Compound	Symmetry	System	Theory	Remark	Result
Ge(110) surface with all other sites capped by H	-	band of the wag of H bonded to B and Ge (mixed with the rock of BH2 bonded to two Ge; twist of BH2 bonded to two Ge; one mode per cell) at the reacting site after the step B2H6(g) → BH3* + BH3(g) (at two bonded surface atoms (bare Ge and bare Ge)), 1.4 nm² cell	r2SCAN+rVV10	the product may have lower forms	harmonic wavenumber 446 cm-1; harmonic wavenumber with D in place of H 330 cm-1
a-InGaZnO (In:Ga:Zn = 4:1:1)	-	O atom (bonded to 3 In; 3.61 Å from the defect) at an O vacancy (charge 0; the missing O was bonded to 3 In; nearest metals In at 1.5 Å, In at 2.3 Å, In at 2.8 Å, In at 3.8 Å and In at 3.9 Å)	HSE06 on r2SCAN geometries	such values missed their lab check; a learned potential made the glass; includes a lasting rearrangement of the glass	quadrupole coupling C_Q of ¹⁷O 5.43 MHz
bare monoclinic ZrO2(001)	-	etch step *OH + *OH → *O + H2O(g) (H2O forming from OH and a neighbouring OH; once the site has reacted with 2 HF), 1.07 nm² cell	r2SCAN+rVV10	the surface is metastable, as it has a lower form; so low a frequency is only rough	lower bound on the transition state's imaginary frequency 85 cm-1
wurtzite GaN	P63mc	Mn on Ga's site next to interstitial N, charge -1, spin 2, about Cs symmetry, nucleus: Ga with 4 N at 1.89 to 1.96 Å, 3.21 Å from the atom with the most spin, mean of 2 alike	hybrid DFT (HSE06)	the isotropic part lacks core polarization	isotropic ⁶⁹Ga hyperfine coupling a 8.57 MHz; axial ⁶⁹Ga hyperfine coupling b (A∥ = a + 2b) 0.49 MHz
amorphous Ga2O3	-	O atom (bonded to 3 Ga at 1.85 to 1.89 Å), defect-free, quenched sample 5	HSE06 on r2SCAN geometries	such values missed their lab check; a learned potential made the glass	quadrupole coupling C_Q of ¹⁷O 5.82 MHz
MgZn7Se8	#216	boron replacing selenium, an ordered alloy, on the 16e site with 4 Zn neighbours at a mean 2.47 Å	hybrid DFT (HSE06)	a further charge may be stable	highest stable charge 3 e; lowest stable charge -2 e
an extra P atom in amorphous TaB2	-	relaxed from the largest voids, mean over sites	DFT (r2SCAN)	not checked against measurements; a learned potential made the glass	solution energy (against bulk P) 1.27 eV
CH2NH2 adsorbed on Al/Cu-terminated θ-CuAl2(101)	-	-	optB88-vdW//rev-vdW-DF2	the same calculation in rev-vdW-DF2 missed its lab check	formation energy (against CH4(g), NH3(g) and H2(g)) 0.50 eV
HfZrO4	#7	fluorine replacing oxygen next to fluorine replacing oxygen, polar orthorhombic phase, Hf and Zr in alternate (001) planes, charge -1, spin 1/2, on the O site with 1 Hf and 2 Zr at a mean 2.11 Å and the O site with 1 Hf and 2 Zr at a mean 2.11 Å, about C1 symmetry, nucleus: F with 1 Hf at 2.19 Å, 2 Zr at 2.20 to 2.34 Å and 1 O at 2.49 Å, part of the defect, 2.2 Å from the atom with the most spin	hybrid DFT (HSE06)	this charge is never the stable one	net spin on the atom (in its Voronoi cell) 0.058 electrons; net p spin on the atom (in its PAW sphere) 0.011 electrons
gaseous B(SiCl3)Cl2	-	name: dichloro(trichlorosilyl)borane	binary-encounter-Bethe (BEB) theory on G0W0 levels//ωB97X-D3(BJ)	not checked against measurements	electron energy at the peak of the ionization cross section 68 eV
monoclinic HfO2(-111) hydroxylated to 2.3 terminal OH/nm² and 2.3 bridging OH/nm², with 2.3 H2O/nm²	-	reaction O-H* + AlCl3 → O-AlCl2* + HCl (first ligand exchange), 1.31 nm² cell	r2SCAN+rVV10	other bonds change too	length of the new Al-O bond in the product 1.81 Å
rock-salt MgO	-	hafnium replacing magnesium, net spin 0 μB at charge +2 and 1 μB at charge +1	DFT (r2SCAN)	such energies were too low in their lab check	vertical photoionization energy (electron release from charge +1) 2.18 eV; vertical emission energy if radiative (hole capture at charge +1) 3.52 eV
5-coordinated surface site of GaF3 (01-12)	-	reaction Ga* + 3 F* + 3 Hdmae(g) → Ga vacancy + Ga(dmae)3(g) + 3 HF(g) (dmae = 2-dimethylaminoethoxide) at a top Ga atom (originally bonded to 5 F), 2.01 nm² cell	HSE06-D3(BJ)//r2SCAN+rVV10	r2SCAN+rVV10 missed its lab check on which materials etch	overall reaction energy per atom removed 3.56 eV
water-induced Si–Si bond scission in the SiH2(SiH3)-SiH3 cluster model of silicon in aqueous solution	-	6 further explicit waters, in pure water, an alternative to the lowest path found, associative path	r2SCAN-D4/SMD//B3LYP-D4	this method missed its lab check	Gibbs energy barrier at 25 °C (largest rise from the reactants or any minimum reached first) 118.2 kJ/mol
amorphous In-Zn oxide (In:Zn = 1:2)	-	In atom (bonded to 5 O; 3.45 Å from the defect) at an O vacancy holding one H (charge +1; as H on metal; the missing O was bonded to 1 In and 3 Zn; nearest metals Zn at 1.9 Å, Zn at 2.0 Å, In at 2.3 Å, Zn at 2.6 Å and Zn at 3.4 Å)	LAK on r2SCAN geometries	such values missed their lab check, which had only other elements; a learned potential made the glass	quadrupole coupling C_Q of ¹¹⁵In -162 MHz
Si(100)-(2×1), with one F on each dimer atom	-	C atom (bonded to 3 H and N; C-N 1.47 Å; one of 2 alike) of intact adsorbed Zr(NMe2)4, coverage 0.85 per nm²	r2SCAN ΔSCF on r2SCAN+rVV10 geometries	not checked against measurements; at best metastable, as a reacted form is lower	core-level C 1s binding-energy shift (relative to C bonded to 3 H and N in gaseous Zr(NMe2)4, a mean over 8 such atoms) 0.63 eV; initial-state part of the C 1s shift (relative to C bonded to 3 H and N in gaseous Zr(NMe2)4, a mean over 8 such atoms) 2.21 eV; final-state (screening) part of the C 1s shift (relative to C bonded to 3 H and N in gaseous Zr(NMe2)4, a mean over 8 such atoms) -1.58 eV
elementary step MoF5* → MoF4* + F* on the Si termination of Mo3Si(110) at 5.2 nm⁻² I precoverage	-	1.35 nm² cell	r2SCAN+rVV10//rev-vdW-DF2	the same calculation in rev-vdW-DF2 missed its lab check on clean surfaces' barriers	activation barrier from the adsorbed reactant 0.48 eV; energy of the transition state relative to the gas-phase reactant -2.05 eV; energy of the transition state less that on the clean surface, both relative to the gas 0.84 eV
Si–Si bond rupture in aqueous medium with OH⁻ as the etching species (silicon represented by the cluster SiH(SiH3)2–SiH3)	-	no further explicit waters, etchant at 1 mol/L, associative path	ωB97M-V/SMD//B3LYP-D4	this method missed its lab check; with so few waters the barrier may be far off	Gibbs energy barrier at 25 °C (largest rise from the reactants or any minimum reached first) 30.3 kJ/mol; log10 of the Eyring rate per bond in s⁻¹ (25 °C, 1 mol/L of etchant) 7.5; log10 of the second-order Eyring rate constant per bond in L mol⁻¹ s⁻¹ (25 °C, dilute limit) 7.5
4H-SiC	P63mc	Be on Si's site next to Mg on Si's site, on the hexagonal site of Si and the hexagonal site of Si, net spin 2 μB at charge 0 and 1 μB at charge -1, in a metastable form at charge -1	DFT (r2SCAN)	the spin is unsure; such values missed their lab check	relaxation energy (charge 0, from the geometry of charge -1) 0.21 eV; Huang Rhys factor (charge 0, from the geometry of charge -1) 2.8; effective phonon energy (charge 0, along the 0/-1 configuration coordinate) 56 meV; relaxation energy (charge -1, from the geometry of charge 0) 0.20 eV; Huang Rhys factor (charge -1, from the geometry of charge 0) 2.7; effective phonon energy (charge -1, along the 0/-1 configuration coordinate) 58 meV
gaseous CHFCl	-	name: chlorofluoromethyl radical	binary-encounter-Bethe (BEB) theory on G0W0 levels//ωB97X-D3(BJ)	not checked against measurements	electron-impact ionization rate coefficient (Maxwellian electrons, kT = 2 eV) 1.1e-16 m³/s; electron-impact ionization rate coefficient (Maxwellian electrons, kT = 3 eV) 9.6e-16 m³/s; electron-impact ionization rate coefficient (Maxwellian electrons, kT = 5 eV) 6.8e-15 m³/s; electron-impact ionization rate coefficient (Maxwellian electrons, kT = 10 eV) 3.9e-14 m³/s
hydroxylated anatase TiO2(001), with 4.7 terminal OH per nm²	-	surface O atom (bonded to 2 Ti, and to Hf of the adsorbate; 1.1 Å below the adsorbate-free surface's top heavy atom) beside intact adsorbed Hf(OMe)4, coverage 0.78 per nm²	r2SCAN ΔSCF on r2SCAN+rVV10 geometries	its lab check passed, but had no case like this; the real surface's full reconstruction is left out	core-level O 1s binding energy (from the vacuum level of the adsorbate-free surface, calibrated to one measured line) 536.31 eV; core-level O 1s binding-energy shift (relative to the substrate's own line) 0.65 eV; initial-state part of the O 1s shift (relative to the substrate's own line) 0.23 eV; final-state (screening) part of the O 1s shift (relative to the substrate's own line) 0.42 eV
normal-density SiO2 continuous random network generated by bond switching	-	one HF molecule, at one cell's bottleneck, in a ring of 7 Si and 7 O atoms, centred 2.38 Å from the nearest atom of the undisturbed glass, closest contact H to O 1.57 Å	r2SCAN+rVV10	not checked against measurements; the glass is a bond-switching model	barrier to permeation (highest point of the easiest path through the glass, relative to the free gas) -0.18 eV; barrier to diffusion (highest point of the easiest path through the glass, relative to the lowest site) 0.45 eV; zero-point correction to the barrier to permeation 0.08 eV
the transition state of the gas-phase abstraction Si(CH3)4 + Cl → Si(CH2)(CH3)3 + HCl	-	doublet path	ωB97X-D3(BJ)	-	magnitude of the imaginary frequency 1020 cm-1; total Hirshfeld charge on the first reactant's atoms 0.19 e; net spin population on the first reactant's atoms 0.65
reaction Mo((CH3)3CN)2Cl2* → Mo((CH3)3CN)2Cl* + Cl* on Mo(110) precovered with 11.4 O per nm²	-	1.75 nm² cell	optB88-vdW//rev-vdW-DF2	the same calculation in rev-vdW-DF2 missed its lab check on clean surfaces' barriers; the layer has a lower arrangement that the search missed; the barrier may be too high, as the path starts above the reactants' lowest state; the layer rearranges into a higher form than its reference, and a lower one may exist	energy of the transition state relative to the gas-phase reactant -1.30 eV